First-principles data

Task: estimate the r2SCAN+rVV10 result for an MFM capacitor at V = 0 (film: Pca21 Hf₀.₅Zr₀.₅O₂ (111), both electrodes: Ti (0001)) (6 cation planes thick, ordered alloy, hcp Ti strained to fit the film, abrupt single-domain model, polarization counted from cubic fluorite, at the interface that the polarization points toward) (remark: not checked against measurements; the electrode is strained by up to 7.9%; an electrode reconstructed).
Answer: Hf(film)–Ti(electrode) contacts per unit interface area 17.7 per nm², shortest distance from a film hafnium atom to an electrode titanium atom 2.85 Å and average Hf(film)–Ti(electrode) contact distance 3.32 Å

Task: estimate the r2SCAN+rVV10 result for a short-circuited TiN(111)/Hf₀.₅Zr₀.₅O₂(001)/TiN(111) capacitor with a polar Pca2_1 film and Ti-terminated electrodes (8 cation planes thick, ordered alloy, rock-salt TiN strained to fit the film, abrupt single-domain model, polarization counted from cubic fluorite, with 1/2 F added for each outermost cation at its top interface, polarized toward the top interface, at the interface that the polarization points away from) (remark: not checked against measurements).
Answer: Hf(film)–Ti(electrode) contacts per unit interface area 12.6 per nm², shortest distance from a film hafnium atom to an electrode titanium atom 2.93 Å and average Hf(film)–Ti(electrode) contact distance 3.40 Å